We ran DFT-r2SCAN on the Ca-Y-Ir compound CaY3Ir8 in R3m and found that its Re(ε) at 633 nm is -14 and its imaginary part of the dielectric constant at a wavelength of 633 nm is 36.